Simulation summary

compound	symmetry	system	method	remark	energy relative to the unstrained structure [meV atom⁻¹]
LaYAl2O6	R32	-2% biaxial strain in the (10-10) plane	MACE-MPA-0 (machine-learned potential)	doubtful: the cells may differ in a second way, such as a distortion that only some of them made, so their differences needn't come from the stated change	11.02